Calculated properties

crystal & symmetry & system & method & remark & result \\
\hline
monoclinic HfO2 & P21/c & Ti on Hf's site, charge +1, spin 1/2, about C1 symmetry, nucleus: Hf with 7 O at 2.03 to 2.27 Å, 2.27 Å from the atom with the most spin & HSE06 hybrid DFT & - & spin density integrated over the atom's Voronoi cell -0.010 electrons; p-projected spin magnetization within the atom's PAW sphere -0.001 electrons; d-orbital spin population in the atom's PAW sphere -0.010 electrons \\
CH2OH adsorbed on Si-terminated TaSi2(10-12) & - & - & rev-vdW-DF2 & - & d$_{min}$(C–Si), adsorbate C to surface Si 1.92 angstrom; d$_{min}$(O–Ta), adsorbate O to surface Ta 2.29 angstrom; intramolecular C–H bond length of the adsorbed species 1.10 angstrom; intramolecular C–O bond length of the adsorbed species 1.48 angstrom; intramolecular O–H bond length of the adsorbed species 0.99 angstrom \\
GaN & P63mc & O on N's site at the extrinsic stacking fault on (0001), charge +1 & r2SCAN meta-GGA & - & net atomic charge of O from Bader analysis, site nearest the fault plane -1.34 e; d$_{min}$(O–X) at the site nearest the fault plane, X = any neighboring atom 2.028 angstrom; Bader charge of O far from the fault -1.35 e; d$_{NN}$(O) far from the fault 2.029 angstrom \\
the Σ3 (11-1)/(-1-15)[1-10] asymmetric tilt grain boundary in fluorite NiSi2 & - & - & r2SCAN meta-GGA & - & r$_{void}$,max (void center to nearest nucleus) 2.33 angstrom \\
hydrogen interstitial (H_i) in amorphous In-Zn oxide with In:Zn = 1:3 & - & site-averaged value & HSE06 (relaxed in HSE06) & a learned potential made the glass; probably too shallow; leaves out levels buried in the valence band, so may be too shallow; some of its traps are shallow in r2SCAN, and may ionise in a larger cell & E$_{KS}$ − E$_{CBM}$ for the occupied H level, q = -1 -1.62 eV \\
AlN & - & Al-site Mn, isotropic average, defect density 1e20 cm-3, -1 charge state, 5 unpaired spins, electron-phonon scattering not included & r²SCAN + T-matrix and Boltzmann transport & this method missed its lab check on dopants that give free carriers; the defect's scattering is probably a little low; leaves out scattering by the defect's spin or reorientation & relative decrease in lattice thermal conductivity κ$_L$ at 300 K 50 %; added lattice thermal resistivity Δ(1/κ$_L$) at 300 K 2.9 m K/kW \\
amorphous In$_2$O$_3$ & - & In atom (bonded to 6 O; 3.72 Å from the defect) at an O vacancy (charge 0; the missing O was bonded to 4 In; nearest metals In at 1.8 Å, In at 2.0 Å, In at 2.6 Å, In at 3.0 Å and In at 3.7 Å) & r2SCAN meta-GGA & not checked against measurements; a learned potential made the glass; it may ionize in a larger cell; with the core hole its sign may differ & initial-state In 1s core-level shift (CLS) from the mean In binding energy in the defect-free film -0.34 eV; In 1s BE shift (initial state only, same atom, defective minus pristine) 0.01 eV \\
amorphous InGaZnO4 & - & O atom (bonded to 3 In at 2.05 to 2.13 Å), defect-free, quenched sample 6 & r2SCAN meta-GGA & such values missed their lab check; a learned potential made the glass & ¹⁷O quadrupole coupling constant (C_Q) 4.42 MHz; η (EFG) 0.40 \\
SiH$_3$CH$_2$CH$_2$⁺ + SiH$_3$ + 2e⁻ channel in electron ionization of gas-phase (CH$_2$SiH$_3$)$_2$ & - & parent molecule: 1,4-disilabutane & PBE0-D3(BJ)//ωB97X-D3(BJ) & not checked against measurements & thermochemical onset at 0 K 10.45 eV \\
surface reaction C$_2$H$_2$(ads) + O(ads) → CHC(ads) + OH(ads) on Cu(111) & - & - & rev-vdW-DF2 & not checked against measurements & ΔE of reaction with adsorbates at infinite separation 0.07 eV \\
Co monomer on a monolayer of Pd strained pseudomorphically to Mo(110) & - & - & r²SCAN+rVV10 & the added element's arrangement is assumed & nearest-neighbour distance to Pd at the preferred adsorption site 2.47 angstrom; perpendicular height over the clean surface's highest atom, in the most favorable site 1.72 angstrom; Bader charge in the ground-state adsorption site 0.28 e; adatom local spin magnetic moment, magnitude, by Hirshfeld analysis at the energetically most favourable site 2.29 Bohr magnetons \\
anatase TiO2 & I41/amd & interstitial C & DD-RSH-CAM & a lower state may be missing; not converged with the cell's size; this method missed its lab check & trap level E$_t$ − E$_v$ (+4/+3) 3.80 eV; trap depth E$_c$ − E$_t$ (+4/+3) 0.86 eV \\
amorphous In-Ga-Zn oxide (In:Ga:Zn = 5:1:6) & - & O atom (bonded to 4 Zn; 2.91 Å from the defect) at an O vacancy holding one H (charge -1; as H on metal; the missing O was bonded to 2 In and 2 Zn; nearest metals In at 1.6 Å, In at 1.9 Å, In at 2.5 Å, Zn at 2.5 Å and Zn at 2.8 Å) & r2SCAN meta-GGA & not checked against measurements; a learned potential made the glass; it may ionize in a larger cell; metals trap two of the electrons, and in HSE06 such forms are almost never as stable as charge +1; includes a lasting rearrangement of the glass; without the cell's charged background, about 0.2 eV higher per unit of positive charge; with the core hole its sign may differ & initial-state O 1s core-level shift (CLS) from the mean O binding energy in the defect-free film 0.03 eV; O 1s BE shift (initial state only, same atom, defective minus pristine) 0.16 eV \\
interstitial H in amorphous In-Ga-Zn-O with an In:Ga:Zn atomic ratio of 1:3:6 & - & 154-atom supercell, sample 8 & r²SCAN + transition-state theory & a learned potential made the glass; the activation energy is too high, to judge by measurements & log10 diffusion coefficient (cm²/s) of the defect with charge +1 at T = 100 °C -17.2; log10 diffusion coefficient (cm²/s) of the defect with charge +1 at T = 200 °C -13.8; log10 diffusion coefficient (cm²/s) of the defect with charge +1 at T = 300 °C -11.5; log10 diffusion coefficient (cm²/s) of the defect with charge +1 at T = 400 °C -10.0 \\
rutile GeO$_2$ & - & Ge-site In, defect charge -1, conc. 1E20 cm-3, w/o free-carrier scattering, directional avg. & HSE06 (partly with r²SCAN force constants) + T-matrix and Boltzmann transport & the same calculation in r2SCAN missed its lab check on dopants that give free carriers & κ$_L$ (300 K, defect mass perturbation only) 49.0 W/mK \\
H-loss channel forming SnH(NH$_2$)$_2$⁻ in DEA to gaseous SnH$_2$(NH$_2$)$_2$ & - & - & PBE0-D3(BJ)//ωB97X-D3(BJ) & not checked against measurements & thermochemical onset at 0 K 1.14 eV \\
tetragonal (P4mm) PbTiO$_3$(001) sandwiched between SrO-terminated SrMoO$_3$(001) electrodes under short-circuit conditions & - & TiO$_2$-terminated film of 17 cation planes, cubic perovskite SrMoO$_3$ electrodes coherently strained to the film, sharp interfaces, monodomain & r²SCAN+rVV10 & the same calculation in HSE06 missed its lab check; sensitive to the k-mesh; carriers spilled into the film in r2SCAN+rVV10, so barriers and fields reflect a pinned band edge, not the interface & n-type Schottky barrier with polarisation pointing away from the interface 0.56 eV; electron injection barrier at the electrode to which the polarization points -0.56 eV; φ$_{Bp}$ at the interface where P points from the electrode into the film 1.39 eV; Φ$_p$ (P pointing toward the interface) 2.52 eV \\
excess Ca atom dissolved in methylated organosilicate (SiCOH), one –CH3 per Si & - & q = +2 e, averaged over the simulation cells & HSE06 on r²SCAN geometries & not checked against measurements; the glass is a bond-switching model; a saddle is unconfirmed & energy barrier to migrate 10 Å from the most stable site 1.79 eV \\
the reaction CoO(acac)* → Co(acac)* + O* on Co(0001) & - & acac: acetylacetonate & rev-vdW-DF2 & the saddle has no imaginary mode on a rigid slab & breaking Co-O bond distance at the TS 2.52 angstrom; net adsorbate charge at the transition state from Bader analysis -1.05 e; zero-point energy contribution to the forward activation barrier -0.05 eV \\
AlHBr_ads → AlBr_ads + H_ads on aluminum-terminated Al$_3$Ti(110) & - & - & rev-vdW-DF2 & - & breaking Al-H bond distance at the TS 2.47 angstrom; abs(ν$_{imag}$) at the TS, rigid slab 362 1/cm; net adsorbate charge at the transition state from Bader analysis -0.97 e; zero-point energy contribution to the forward activation barrier -0.06 eV \\
slab model of the orthorhombic Pca21 Hf$_{0.5}$Zr$_{0.5}$O$_2$ (001) surface (free-standing, 6 cation layers) & - & 2 OH⁻ attached to the positive polar surface and 2 H⁺ to the negative one per 53 Å², 1×2 in-plane supercell, polar c axis, Hf planes alternating with Zr planes & r²SCAN+rVV10 & not checked against measurements; rough & E(triplet) − E(singlet) 4.5 eV \\
C-for-O substitution near the interface of a-SiO$_2$ capping a-InGaZnO$_4$ (model 2) & - & d$_{int}$ = 2.0 Å (in a-InGaZnO$_4$, from interface #1) & HSE06 hybrid DFT & one site in one model; a metastable level; the glass itself may hold the carrier; a nearby site is lower; a lower state of another sort isn't counted; includes a wider rearrangement of the stack; this method missed its lab check & thermodynamic transition level ε(+2/+1) relative to the valence band maximum of amorphous InGaZnO$_4$ 2.28 eV \\
alpha-quartz SiO$_2$ & P3$_2$21, no. 154 & O-site C adjacent to the H interstitial, charge 0, spin 1/2, about C1 symmetry, nucleus: O with 2 Si at 1.61 to 1.62 Å, 2.8 Å from the atom with the most spin & r²SCAN on HSE06 geometries & in a test radical the isotropic part was over 25% off the all-electron value & Fermi contact hyperfine coupling a$_{iso}$ of ¹⁷O -7.42 MHz; A$_{dip}$(¹⁷O) (A∥ = A$_{iso}$ + 2A_dip) -3.12 MHz \\
excess oxygen atom in a-Ta$_4$N$_5$ & - & average over simulation cells, zero-point energy not included & r2SCAN meta-GGA & not checked against measurements; a lower path may have been missed; for H in metallic glasses such barriers are mostly above the measured ones; a learned potential made the glass & E$_a$ per atom for permeation from triplet O$_2$(g) -1.06 eV \\
Mo_Al at the Σ3 (111)[1$\bar{1}$0] STGB in CsCl-type NiAl & - & one segregated atom for every 0.57 nm² of boundary & RPBE & not checked against measurements & impurity segregation energy at the most favourable site with respect to a substitutional lattice site in bulk NiAl (negative = exothermic) -0.64 eV \\
Si vacancy on Si/W-terminated W5Si3-type W5Si3(101) & - & ideal, unreconstructed surface & RPBE & the same calculation in r2SCAN missed its lab check on pure metals' adatoms; its lowest form is W vacancy plus W on Si's site; uses lower magnetic states in which it wasn't relaxed; another, rearranged cut of this plane is lower; this ideal face wouldn't be stable in equilibrium & diffusion barrier E$_m$ along [$\bar{1}$$\bar{1}$1] 1.72 eV; effective diffusion barrier along [$\bar{1}$$\bar{1}$1], formation energy plus migration barrier, stoichiometric crystal at 300 °C 3.52 eV; TS energy along [$\bar{1}$$\bar{1}$1] relative to the unreconstructed defect 1.72 eV; diffusion barrier E$_m$ perpendicular to [$\bar{1}$$\bar{1}$1] 1.78 eV; sum of formation and migration energies for diffusion across [$\bar{1}$$\bar{1}$1], stoichiometric composition at 300 °C 3.58 eV; barrier height for diffusion across [$\bar{1}$$\bar{1}$1] (lowest metastable state on the path taken as zero) 1.78 eV \\
[Ru(H$_2$PO$_4$)(H$_2$O)$_5$]2+ = [Ru(HPO$_4$)(H$_2$O)$_5$]+ + H+ (aqueous) & - & ligand, in any protonation state: phosphate & ωB97M-V/C-PCM//B3LYP-D4 with no outer waters and a literature proton hydration energy & the same calculation in ωB97M-V/SMD missed its lab check & acid ionization constant (pK_a) at 25 °C -6.2 \\
TiN(001)/m-HfO$_2$(010)/TiN(001) stack & - & Hf atom (bonded to 5 O at 2.00 to 2.13 Å and 2 N at 2.19 to 2.62 Å; bonded to the added N; 2.7 Å into the monoclinic HfO2(010) from the electrode's outer plane) at interstitial N (2.1 Å into the monoclinic HfO2(010) from the electrode's outer plane) in a stack & LAK ΔSCF on r²SCAN geometries & atoms' shifts narrowly missed their lab check; one small model of the interface; the stack has a lower, rebuilt form; includes a wider rearrangement of the stack; atoms move off their sites; a final state screened by an electron from the metal, up to 1 eV under the poorly screened one; the oxide's binding energies are probably too high & Hf 4f XPS binding energy difference (solid vs. Fermi level minus gas-phase HfF$_4$ vs. vacuum level) -8.75 eV \\
thermal atomic layer deposition of ruthenium from Ru(2,4-dimethylpentadienyl)2 and HCOOH on the Ru(0001) surface & - & doses: 10 Pa for 2 s then 100 Pa for 10 s, with 5 s purges, dmpd: 2,4-dimethylpentadienyl & a mean-field microkinetic model on r²SCAN+rVV10//rev-vdW-DF2 (worse than guessing on published processes) & this model missed its lab check; the model has no sink for the precursor's carbon, so any that stays limits growth; no sign that the precursor is stable & maximum deposition temperature within the ALD window, scanned from 50 to 400 °C 400 °C \\
gas-phase reaction Hf(MeCp)2(CH3)2 + Si(NH2)4 → Hf(NHSi(NH2)3)(MeCp)(CH3)2 + MeCpH & - & second reactant: a molecular model of an amino group; surface modeled: silicon nitride; MeCpH: 1-methylcyclopentadiene & ωB97X-D3(BJ) & the new group bends back onto the metal, which a surface may not allow & distance between the newly bonded Hf and N atoms in the first product 2.10 angstrom; MBO of the newly formed Hf–N bond in product 1 0.91; Hirshfeld charge q(Hf) in the first product 0.59 e \\
decomposition of adsorbed Ti(CH$_3$CH(CH$_3$)O)(NH$_2$) to adsorbed Ti(NH$_2$) and CH$_3$CH(CH$_3$)O species on the N/Ti-terminated (100) surface of TiN & - & - & RPBE//rev-vdW-DF2 & this method puts whole depositions too far uphill & ΔE of reaction with adsorbates at infinite separation 1.62 eV \\
hydroxylated α-Al$_2$O$_3$(0001) termination with 15.3 μ-OH/nm² & - & B atom (in BCl2; bonded to 2 Cl, and to O of the surface) of the adsorbed product of the step O-H* + BCl3 → O-BCl2* + HCl, coverage 0.73 × 10¹⁴ cm⁻² & r²SCAN ΔSCF on r²SCAN+rVV10 geometries & its lab check passed, but had no case like this; the product may have lower forms; less sure, as electrons probably drifted into a level that the hole pulls down & E$_B$(B 1s) (adsorbate-free surface E$_{vac}$ = 0, calibrated to one experimental line) 197.56 eV \\